crystal & functional & result \\
\hline
the reaction AlH(CH3)2* + RuCl4* → AlH(CH3)2Cl* + RuCl3* on Al-terminated RuAl(100) & rev-vdW-DF2 & length of the breaking Ru-Cl bond in the transition state 3.01 Å; Al-Cl bond length in the transition state (forming bond) 3.71 Å; absolute value of the transition-state imaginary frequency, frozen slab 119 cm^-1; total net Bader charge of the adsorbed species in the TS geometry -3.40 e; ΔE_ZPE‡ for the forward reaction 0.00 eV \\
the reaction RuCl2(CO)3* + Al* → RuCl(CO)3* + AlCl* on Ru(0001) & rev-vdW-DF2 & length of the breaking Ru-Cl bond in the transition state 3.37 Å; Cl-Al bond length in the transition state (forming bond) 2.69 Å; absolute value of the transition-state imaginary frequency, frozen slab 110 cm^-1; total net Bader charge of the adsorbed species in the TS geometry -0.19 e; ΔE_ZPE‡ for the forward reaction -0.01 eV \\